monoclinic Ag1 Se2 Y1 [P2/m], on the lattice of YAgS2
functional: HSE06
calculated electronic band gap: 1.94 eV

TiNi2Pb [Fm-3m]
functional: r2SCAN
mass per unit volume: 10.57 g/cm^3
average nearest-neighbour interatomic distance: 2.669 angstrom
cell parameter a: 6.163 angstrom
⟨d⟩ from the Pb site to its 8 NNs: 2.669 angstrom

Pb3CdS4 [R-3m]
functional: HSEsol+SOC
calculated electronic band gap: 0.67 eV

orthorhombic Sb3 Sn1 [Pmm2]
functional: PBEsol
D(E) averaged from about 0.4 eV below to about 0.4 eV above E_F: 0.511 states/eV per atom

rhombohedral Al2 Se3 [R-3m]
functional: TPSSh
calculated electronic band gap: 1.16 eV
measured: Al2 Se3 (defect wurtzite, P63mc): band gap = 3.1 eV (300 K)

wolframite-type ScTaO4 [P2/c], +1.5% biaxial strain in the (010) plane, other dimensions held
functional: SevenNet-0 (machine-learned potential)
minimum optical phonon frequency ω_min at the Γ point (imaginary modes negative): 93.99 cm^-1

cubic C1 Mn3 Zn1 [Pm-3m], +2.4% biaxial strain in the (110) plane
functional: r2SCAN
net magnetic moment μ: 2.01 μB/atom
measured: unstrained C1 Mn3 Zn1 (perovskite, Pm-3m): saturation moment per atom = 0.6 μB

cubic Ba2 Mg1 O6 Se1 [Fm-3m]
functional: PBEsol
formation energy: -2.15 eV per atom

rhombohedral Ge7 Si4 Sn3 [R3m]
functional: PET-MAD-S 1.6 (machine-learned potential)
atomic volume: 24.5 Å3/atom

Pt2AgZn [Pmmm]
functional: PBEsol
formation energy: -0.24 eV per atom

KSnH [Ama2], -3% biaxial strain in the (001) plane, other dimensions held
functional: HSE06
average nearest-neighbour interatomic distance: 2.061 angstrom
minimum first-shell distance around Sn: 1.796 angstrom
maximum first-shell bond length around tin: 1.796 angstrom

tetragonal Br1 I1 Sr1 [P4/nmm]
functional: AM05
formation energy: -2.10 eV per atom

Sc4In3GaO12 [P-1]
functional: PBEsol
formation energy: -2.55 eV per atom

monoclinic Be2 Cd2 Se3 Te1 [Pm]
functional: SG4
electron effective mass: 0.12 mₑ

monoclinic Pd4 Sn1 [P2/m]
functional: r2SCAN
calculated electronic band gap: 0.00 eV

monoclinic C1 N1 V1 Zr2 [C2]
functional: HSE12s
calculated electronic band gap: 0.00 eV